First-principles data

Ti2Te (space group I4/mmm), neutral Te vacancy, 27-atom host supercell; PBEsol+DMFT; largest long-lived d-shell local moment in the paramagnetic state 0.321 μ_B; maximum equal-time d-shell moment 1.712 μ_B
B2 cobalt monoaluminide (space group Pm-3m); PBEsol+DMFT; largest long-lived d-shell local moment in the paramagnetic state 0.150 μ_B; maximum equal-time d-shell moment 1.313 μ_B
NaCr3O8 (space group C2/m), substitutional P impurity at the O site (site 3 of 3), substituted fraction x = 1/24; PBEsol+DMFT; largest long-lived d-shell local moment in the paramagnetic state 2.862 μ_B; maximum equal-time d-shell moment 3.093 μ_B
Ti2CoCu2 (space group I4/mmm); PBEsol+DMFT; largest long-lived d-shell local moment in the paramagnetic state 0.518 μ_B; maximum equal-time d-shell moment 1.650 μ_B; quasiparticle mass enhancement 1.424
half-Heusler ZrNiGe (space group F-43m); PBEsol+DMFT; largest long-lived d-shell local moment in the paramagnetic state 0.000 μ_B; maximum equal-time d-shell moment 1.016 μ_B
mercury chromium selenide (space group I41/amd), substitutional Al impurity at the Hg site, substituted fraction x = 1/4; PBEsol+DMFT; largest long-lived d-shell local moment in the paramagnetic state 3.377 μ_B; maximum equal-time d-shell moment 3.574 μ_B
Ag2Cr3TaS8 (space group R-3m), neutral Cr vacancy, 28-atom cell; PBEsol+DMFT; largest long-lived d-shell local moment in the paramagnetic state 3.142 μ_B; maximum equal-time d-shell moment 3.362 μ_B
kagome-staircase nickel orthovanadate, substitutional Fe impurity at the Ni site (site 2 of 2), substituted fraction x = 1/6; PBEsol+DMFT; largest long-lived d-shell local moment in the paramagnetic state 3.758 μ_B; maximum equal-time d-shell moment 3.793 μ_B